First-principles data

Formula	Symmetry	System	Theory	Remark	Electron effective mass [mₑ]	measured
As2Se3	C2/m	at 1.5 GPa	DFT-LDA	-	0.12	As2Se3 (phase not stated) at ambient pressure: electron mass = 0.36 m_e
C6H14O5	C2	at 3 GPa	rVV10	doubtful	3.29	-
BaCuBiS3	No. 11	+1.5% [010] uniaxial strain, lateral dimensions fixed	r2SCAN meta-GGA	-	0.41	-
C2H6Hg	P21/c	at 2 GPa	rVV10	-	0.85	-
Cu2CdSiSSe3	Cm	-	TASK	-	0.19	-
KYSiSe2S2	No. 4	-	mBJ	doubtful	1.60	-
C4H5BrClN3	No. 2	ε_biax = +1.5% in the (001) plane	rVV10	doubtful	3.76	-
LiAcFeH6	P3m1	-	DFT (PBEsol)	-	0.86	-
PtGe3SSe3	Cm	-	r2SCAN meta-GGA	doubtful: it relaxed to a cell whose proportions differ from the given one's by over 8%	0.45	-
RbIBr2	No. 166	-1.2% strain applied along the [0001] axis	DFT (PBEsol)	-	0.86	-
Na2BaSrB2O6	No. 8	ε_biax = -2% in the (100) plane	DFT (PBEsol)	-	0.53	-
C6H4Br2O2Se	No. 7	pressurized to 2 GPa	DFT-LDA	doubtful	1.01	-